First-principles data

double perovskite Ca2ScSbO6 by r2SCAN (remark: without LO-TO splitting) → highest-frequency Γ mode without LO–TO splitting 750 cm^-1
Sr3Cr2O8 (P1) by r²SCAN+U (remark: without LO-TO splitting) → highest-frequency Γ mode without LO–TO splitting 874 cm^-1
AgZnInSe3 (Cm) by r²SCAN+rVV10 (remark: without LO-TO splitting) → highest-frequency Γ mode without LO–TO splitting 234 cm^-1
GeB3 (Imma) by r2SCAN (remark: without LO-TO splitting) → highest-frequency Γ mode without LO–TO splitting 1049 cm^-1
Ba6PdSe5 (C2/m) by r²SCAN+rVV10 (remark: without LO-TO splitting) → highest-frequency Γ mode without LO–TO splitting 133 cm^-1
MoNiP2 (P63/mmc) by r2SCAN (remark: without LO-TO splitting) → highest-frequency Γ mode without LO–TO splitting 393 cm^-1
SmZrF7 (P21) by r2SCAN (remark: without LO-TO splitting) → highest-frequency Γ mode without LO–TO splitting 633 cm^-1
Ba2NiIrO6 (Fm-3m) by r²SCAN+U (remark: without LO-TO splitting) → highest-frequency Γ mode without LO–TO splitting 730 cm^-1